clean Pt(111), reaction C4H7O* → C3H7* + CO* at a full inhibitor layer of butanal (bound by butanal → C4H7O* + ½ H2; 5.4 per nm²), 1.67 nm² cell | rev-vdW-DF2//r2SCAN+rVV10 (remark: r2SCAN+rVV10 missed its lab check on layers' densities and losses; other bonds change too; the products may lie far above their lowest places; the reference surface relaxed to a lower form) | energy of reaction to the adsorbed products 0.13 eV
amorphous HfO2 surface with an OH density of 6.7 nm⁻², reaction acetone → acetone* (bound by its C and its O), 1.19 nm² cell | HSE06-D3(BJ)//r2SCAN+rVV10 (remark: not checked against measurements; one patch of a glass that a learned potential made) | energy of the adsorbed products relative to the separated reactants -0.64 eV
amorphous Al2O3 with 7.2 OH per nm², reaction SiPh(OMe)3 → SiPh(OMe)2* + OMe* (with one of the surface's OH pulled off it and onto the Si, so that the unit has no bond to the surface; SiPh(OMe)3 = trimethoxy(phenyl)silane), 2.22 nm² cell | r2SCAN+rVV10 (remark: not checked against measurements; a product has no bond to the surface, and might desorb; one patch of a glass that a learned potential made; the slab has a lower form) | energy of the adsorbed products relative to the separated reactants -1.21 eV
wurtzite CoO(0001) with 5.7 bridging OH per nm² (a model of cobalt's native oxide), reaction O-[C6H11]* + HfCl4 → O-HfCl3* + [C6H11]Cl* at a full inhibitor layer of 3-hexyne (bound by hexyne + H* → C6H11*; 2.8 per nm²), less one molecule per cell,, 1.40 nm² cell | r2SCAN+rVV10 (remark: not checked against measurements; other bonds change too) | energy of the adsorbed products relative to the separated reactants -1.52 eV
clean Cu(111), reaction HfCl4 → HfCl3* + Cl* at a full inhibitor layer of butyltrihydroxysilane (bound by Si(nBu)(OH)3 → SiC4H11O3* + ½ H2; 5.4 per nm²), 1.48 nm² cell | rev-vdW-DF2//r2SCAN+rVV10 (remark: not checked against measurements; includes a rearrangement of the surface; other bonds change too; the reference layer relaxed to a lower form) | energy of the adsorbed products relative to the separated reactants 0.69 eV
0.25 ML O(hcp)/Ru(0001) in the (2×2) phase, reaction [C6H6N]* + MoO2Cl2 → Cl* + [C6H6N]MoO2Cl* at a full inhibitor layer of aniline (bound by aniline → C6H6N* + ½ H2; 4.0 per nm²), 1.76 nm² cell | optB88-vdW//r2SCAN+rVV10 (remark: not checked against measurements) | energy of the adsorbed products relative to the separated reactants 0.53 eV
clean Mo(110), reaction MoO2Cl2 → MoOCl2* + O* at a full inhibitor layer of 1-octanethiol (bound by OctSH → C8H17S* + ½ H2; 5.9 per nm²), less one molecule per cell,, 1.54 nm² cell | optB88-vdW//r2SCAN+rVV10 (remark: not checked against measurements; the inhibitors move aside, over an unknown barrier; the reference layer relaxed to a lower form) | energy of the adsorbed products relative to the separated reactants -3.56 eV
amorphous SiO2 surface with an OH density of 4.1 nm⁻², reaction [C4H12NSi]* + Mo(MeCp)(CO)2(NO) → [C4H12NSi]Mo(MeCp)(CO)(NO)* + CO (Mo(MeCp)(CO)2(NO) = dicarbonyl(methylcyclopentadienyl)(nitrosyl)molybdenum) at a full inhibitor layer of bis(dimethylamino)dimethylsilane (bound by SiMe2(NMe2)2 + H* → SiC4H12N* + C2H7N; 2.1 per nm²), less one molecule per cell,, 1.45 nm² cell | r2SCAN+rVV10 (remark: not checked against measurements; one patch of a glass that a learned potential made; the reference layer relaxed to a lower form; the slab has a lower form) | energy of the adsorbed products relative to the separated reactants 1.01 eV | ΔE_rxn (separated reactants → separated products) 1.01 eV